{"formula": "HgAg2SiSSe3", "sg": "Cm, No. 8", "case": "As_S center, on 1 of 4 sublattice sites", "xc": "r2SCAN meta-GGA", "a-axis lattice constant [Å]": 8.198, "lattice parameter b [Å]": 8.200, "lattice constant c [Å]": 7.215, "mean dopant–nearest-neighbour distance [Å]": 2.332, "relative change in volume per atom [%]": 1.032}
{"formula": "ZrHfN2", "sg": "P-6m2, No. 187", "xc": "r2SCAN meta-GGA", "a-axis lattice constant [Å]": 3.164, "lattice constant c [Å]": 5.460}
{"formula": "tetragonal magnesium fluoride", "experiment": "a = 4.62, c = 3.05 Å (rutile), density = 3.1 g/cm³ (sellaite)", "xc": "HSE06 hybrid DFT", "a-axis lattice constant [Å]": 4.641, "lattice constant c [Å]": 3.054, "theoretical density [g/cm³]": 3.145, "mean NN distance [Å]": 1.992, "average nearest-neighbor distance around Mg (CN = 6) [Å]": 1.997}
{"formula": "YbVO4 (ytterbium orthovanadate)", "sg": "I4_1/amd, No. 141", "case": "Hf_Yb center, on 1 of 6 sublattice sites", "xc": "DFT (PBEsol)", "a-axis lattice constant [Å]": 6.946, "lattice constant c [Å]": 6.164, "average distance from the dopant site to its 8 nearest neighbors [Å]": 2.210, "relative change in volume per atom [%]": -1.515}